Simulation summary

Calculations on a-Ga-Zn-O (Ga:Zn = 1:2) containing an O_i defect (site stable as a peroxide ion at charge 0, where one O sits 1.96 Å from Zn and 1.98 Å from Ga and the other 1.89 Å from Ga and 2.08 Å from Zn) with HISS (remark: a learned potential made the glass; not checked against measurements, and a related check on crystals missed; one site in one model) yield a transition level below conduction band (0/-2) of 2.11 eV and a transition level above valence band (0/-2) of 1.55 eV. Calculations on a-In-Ge-O (In:Ge = 5:1) containing an H_i defect (155-atom cell, configuration 1) with HSE06 (relaxed in HSE06) (remark: a learned potential made the glass; not checked against measurements; the RPA puts such levels lower in energy) yield a transition level below conduction band (+1/-1, between each charge's most stable site, counting only the hydride at -1) of -1.15 eV and a transition level below conduction band (+1/-1, between each charge's most stable site) of -0.65 eV.